## pristine Rh(111), surface Rh atom (bonded to 9 Rh, and to S of the adsorbate; 0.1 Å above the adsorbate-free surface's top heavy atom; one of 2 alike) beside intact adsorbed SO2, surface coverage 1.01 nm⁻²
r2SCAN ΔSCF on r2SCAN+rVV10 geometries results
Rh 3d5/2 core-level binding energy (CLBE, Fermi-level reference, aligned to one measured peak): 307.08 eV
Rh 3d5/2 CLS relative to the substrate component: -0.14 eV
initial-state term of ΔE$_{B}$(Rh 3d5/2) relative to the substrate line: -0.39 eV
final-state term of ΔE$_{B}$(Rh 3d5/2) relative to the substrate peak: 0.25 eV